{"formula": "alpha-aluminum oxide", "case": "Cl_O-Ca_Al pair, charge +2, spin 1, about C1 symmetry, nucleus: O with 4 Al at 1.88 to 2.11 Å and 1 O at 2.13 Å, 7.16 Å from the atom with the most spin", "xc": "r2SCAN on HSE06 geometries", "remark": "in a test radical the isotropic part was over 25% off the all-electron value", "isotropic ¹⁷O HFCC [MHz]": -38.3, "¹⁷O dipolar hyperfine coupling T (A∥ = a_iso + 2T) [MHz]": -35.6}
{"formula": "c-CeO2(111) (fluorite, Fm-3m, free-standing slab, 6 cation layers)", "case": "1×2 cell, bare, 1 Hf_Ce per 102 Å² cell, dopants in the second cation layer", "xc": "one-shot HSE06 on r2SCAN+rVV10 orbitals and geometries", "remark": "not checked against measurements; the k-mesh can miss a band edge", "ionization energy of the surface near the dopants [eV]": 7.12, "ionization energy I of the face farther from the dopants [eV]": 7.12}
{"formula": "amorphous In-Ga-Zn-O (In:Ga:Zn = 2:1:2)", "case": "In atom (bonded to 5 O; to 6 O without the defect; 2.44 Å from the defect) at an O vacancy (charge +2; the missing O was bonded to 2 In and 1 Ga; nearest metals Ga at 2.0 Å, In at 2.4 Å, In at 2.4 Å, Zn at 3.1 Å and Ga at 3.3 Å)", "xc": "HSE06 on r2SCAN geometries", "remark": "such values missed their lab check, which had only other elements; a learned potential made the glass", "¹¹⁵In C_Q [MHz]": -269}
{"formula": "rhenium interstitial in amorphous Ta4N", "case": "atom relaxed after insertion at the largest voids, unweighted mean over sites", "xc": "DFT (r2SCAN)", "remark": "this method missed its lab check; a learned potential made the glass; other atoms move most in some hops; single hops understate the barrier to diffusion", "Em of the easiest single hop [eV]": 2.15, "saddle-point solution energy of the lowest-barrier hop vs. bulk Re [eV]": 1.97}